{"compound": "HgZnTe2", "space_group": "Pna21", "method": "r2SCAN+rVV10", "electron effective mass along the c axis [m_0]": 0.058, "conduction-band effective mass along b [m_0]": 0.064, "electron effective mass along the a axis [m_0]": 0.067}
{"compound": "tetragonal Ca1 Ge4 Ir4 Y1", "space_group": "P4/mmm", "method": "r2SCAN", "real permittivity ε′ at 633 nm": 3.5, "imaginary permittivity ε″ at 633 nm": 15}
{"compound": "Ag2NiV2Te6", "space_group": "P-1", "method": "HSE06", "calculated energy gap [eV]": 0.00}
{"compound": "Ba2Au3ZnGe4", "space_group": "P-4m2", "method": "r2SCAN", "mean Bader effective charge Q_B of Ba [e]": 1.30, "mean Bader effective charge Q_B of Au [e]": -0.85, "mean Bader effective charge Q_B of Zn [e]": 0.19, "mean Bader effective charge Q_B of Ge [e]": -0.06}
{"compound": "hexagonal Ce2 Rh1 Si3", "space_group": "P6/mmm", "method": "r2SCAN", "E above hull [meV/atom]": 0.0, "crystal binding energy relative to isolated atoms [eV per atom]": 5.52, "theoretical density [g/cm3]": 6.29}
{"compound": "tetragonal Cr1 Mo1 O6 Sn1", "space_group": "P42nm", "system": "119Sn Mössbauer spectrum", "method": "r2SCAN", "Sn Mössbauer isomer shift with respect to CaSnO3 or SnO2 [mm/s]": 0.19, "Sn quadrupole splitting [mm/s]": -0.53, "electric field gradient V_zz at Sn [×10²¹ V/m²]": 6.34, "η of the EFG at Sn": 0.07}
{"compound": "TiTaCrRh", "space_group": "P4mm", "method": "r2SCAN", "mean atoms-in-molecules (AIM) basin volume for Ti [Å3]": 10.1, "mean atoms-in-molecules (AIM) basin volume for Ta [Å3]": 15.0, "mean atoms-in-molecules (AIM) basin volume for Cr [Å3]": 14.1, "mean atoms-in-molecules (AIM) basin volume for Rh [Å3]": 19.4}
{"compound": "trigonal Ba1 Cr2 O8 Sc1", "space_group": "P-3m1", "method": "r2SCAN+U", "ε_2 at 0.5 eV excluding the intraband (Drude) term": 8.1, "ε_2 at 0.75 eV excluding the intraband (Drude) term": 0.61, "ε_2 at 1 eV excluding the intraband (Drude) term": 0.00, "ε_2 at 1.25 eV excluding the intraband (Drude) term": 0.00, "ε_2 at 1.5 eV excluding the intraband (Drude) term": 0.03, "ε_2 at 2 eV excluding the intraband (Drude) term": 0.15}
{"compound": "monoclinic Ag1 F5 Fe1", "space_group": "C2/c", "method": "r2SCAN+U", "ratio of bulk modulus to shear modulus": 1.40, "longitudinal elastic wave velocity (v_l) [km s⁻¹]": 3.67, "v_t [km s⁻¹]": 2.22, "average speed of sound [km s⁻¹]": 2.45, "Debye temperature θ_D [K]": 302, "minimal lattice thermal conductivity (k_min) [W m⁻¹ K⁻¹]": 0.77}
{"compound": "monoclinic Au1 Ga4 Pd2", "space_group": "C2/m", "method": "r2SCAN", "density of states at the Fermi energy including spin-orbit interaction [per eV per atom]": 0.32}
{"compound": "tetragonal Hf3 Zn2", "space_group": "P4/mmm", "method": "r2SCAN", "mean interband ε″ (800–2500 nm)": 33}
{"compound": "tetragonal Cr3 Mn1 Ni12", "space_group": "P4/mmm", "method": "r2SCAN", "electric field gradient V_zz at Mn [×10²¹ V/m²]": 0.24, "η of the EFG at Mn": 0.00, "modulus of the manganese nuclear quadrupole coupling e²Qq/h [MHz]": 1.92, "highest nuclear quadrupole resonance frequency of manganese [MHz]": 0.577}
{"compound": "monoclinic Li3 S6 Sc1 Y2", "space_group": "C2/m", "method": "HSE06", "calculated E_g (direct) [eV]": 3.30, "calculated SOC-corrected band gap [eV]": 2.79}
{"compound": "triclinic C4H18Cl2CuN10O2", "space_group": "P-1", "method": "r2SCAN+rVV10", "magnetic moment per atom [μB per atom]": 0.00}
{"compound": "orthorhombic Ga2 Pb1 S2 Se2", "space_group": "Cccm", "method": "r2SCAN+rVV10 shifted to the HSE06 gap", "zero-frequency electronic refractive index": 2.72, "high-frequency dielectric constant ε_∞": 7.41, "optical constant n at 589 nm": 2.96, "Δn(λ → ∞)": 0.035, "optical birefringence at 589 nm": 0.055, "Abbe number": 9.1}
{"compound": "monoclinic Br6 Ce1 Pu1", "space_group": "C2/m", "method": "r2SCAN+rVV10", "E above hull [meV/atom]": 81, "crystal binding energy relative to isolated atoms [eV per atom]": 4.10, "theoretical density [g/cm3]": 4.97, "formation energy with SOC [eV per atom]": -1.965}
{"compound": "rhombohedral Al1 Cu1 Sr2 Zn6", "space_group": "R-3m", "method": "r2SCAN", "reflectivity for light of wavelength 450 nm [%]": 62, "reflectivity for light of wavelength 550 nm [%]": 65, "reflectivity for light of wavelength 633 nm [%]": 64, "reflectivity for light of wavelength 650 nm [%]": 64}
{"compound": "orthorhombic Cu1 Fe1 Mg14 O16", "space_group": "Pmmm", "method": "r2SCAN+U", "remark": "metallic, and in good metals electrons carry most of the heat", "ratio of bulk modulus to shear modulus": 1.49, "longitudinal elastic wave velocity (v_l) [km s⁻¹]": 8.95, "v_t [km s⁻¹]": 5.32, "average speed of sound [km s⁻¹]": 5.89, "Debye temperature θ_D [K]": 832, "minimal lattice thermal conductivity (k_min) [W m⁻¹ K⁻¹]": 2.5}
{"compound": "Bi2Te3-type In2Te3", "method": "r2SCAN+rVV10", "5s orbital population per In atom (occupied states)": 1.2, "E_F-referenced center of mass of the occupied In 5s partial DOS [eV]": -5.62, "5p orbital population per In atom (occupied states)": 1.8, "5s orbital population per Te atom (occupied states)": 1.7, "E_F-referenced center of mass of the occupied Te 5s partial DOS [eV]": -10.79, "5p orbital population per Te atom (occupied states)": 4.3}
{"compound": "orthorhombic Ca11 In1 Sb9", "space_group": "Iba2", "method": "r2SCAN+rVV10", "rate of change of the band gap with pressure [meV/GPa]": -33.6, "calculated band gap volume deformation potential [eV]": 1.38, "calculated derivative of the smallest direct gap with respect to ln V [eV]": 1.14, "bulk modulus [GPa]": 41.0}
{"compound": "orthorhombic Ba5 H2 N4 Pu1", "space_group": "Amm2", "method": "r2SCAN", "μ_0M [T]": 0.17}
{"compound": "orthorhombic Ir1 Ru2 V1", "space_group": "Ama2", "method": "r2SCAN", "remark": "metallic, and in good metals electrons carry most of the heat", "ratio of bulk modulus to shear modulus": 1.95, "longitudinal elastic wave velocity (v_l) [km s⁻¹]": 6.16, "v_t [km s⁻¹]": 3.40, "average speed of sound [km s⁻¹]": 3.78, "Debye temperature θ_D [K]": 472, "minimal lattice thermal conductivity (k_min) [W m⁻¹ K⁻¹]": 1.3}
{"compound": "monoclinic Bi7 Sb1", "space_group": "Cm", "method": "r2SCAN+rVV10", "electronic density of states at the Fermi level N(E_F) [per eV per atom]": 0.067}
{"compound": "Sr3LaPd8", "space_group": "R3m", "method": "r2SCAN", "unscreened free-electron (Drude) plasma energy [eV]": 3.04, "minimum unscreened plasma energy over polarizations [eV]": 2.96, "lowest plasmon frequency [eV]": 8.14, "localised surface plasmon Q factor (−ε_1/ε_2) for 633 nm light": 0.16, "solar energy absorption of an opaque layer [%]": 46, "luminous transmittance T_lum for a 10 nm thin film [%]": 28}